DFT results

HISS run on MgCd2Hg2Te5 (Cm), V substituting for Cd (site 2 of 2), 1 in 6 (remark: doubtful) finished: calculated largest E_g near the Fermi energy = 1.324 eV